According to r2SCAN+rVV10, Pd(AsF6)2 (P-1) has a mass density of 4.38 g cm⁻³, a decomposition energy (negative if stable) of -52 meV per atom and an atomisation energy per atom of 3.55 eV atom⁻¹.

According to G0W0 with spin-orbit coupling, GaLiK2As2 (#72) has a calculated band gap of 2.23 eV.

At the r2SCAN+rVV10 level, the (100) surface of Pb8Sn7WTe16 (Cm) shows a surface energy γ of 0.39 J/m2.

According to r2SCAN+rVV10, CdOHCl (#186) has a net magnetization of 0.00 μB/atom.